Simulation summary

| Crystal | Symmetry | System | Theory | Smallest-magnitude principal value of the ¹³C hyperfine tensor [MHz] | Intermediate-magnitude principal value of the ¹³C hyperfine tensor [MHz] | ¹³C hyperfine principal value Azz (largest in magnitude) [MHz] | Core-polarization contribution to the ¹³C isotropic hyperfine coupling constant [MHz] |
|---|---|---|---|---|---|---|---|
| cubic C | Fd-3m | substitutional Mo impurity (MoC), charge 0, spin 1, about Td symmetry, nucleus: C with 3 C at 1.50 Å and 1 Mo at 1.86 Å, 1.86 Å from the atom with the most spin, mean of 4 alike | HSE06 | -13.8 | -14.1 | -14.1 | 2.78 |